Formula & System & Theory & r(Br-H) at the TS, bond broken [angstrom] & Lower bound on ν‡, the imaginary frequency at the saddle point [cm⁻¹] \\
\hline
clean InAs(110) slab & etch step HBr(g) → Br (on 1 In) + H (on 1 As) (HBr splitting its H-Br bond, starting over In and As), 1.57 nm² cell & r²SCAN+rVV10 & 1.73 & 408 \\